Calculated properties

Compound & Symmetry & Functional & Static dielectric constant ε$_{0}$ \\
\hline
Cs3RhF6 & R-3 & DFT (PBEsol) & 8 \\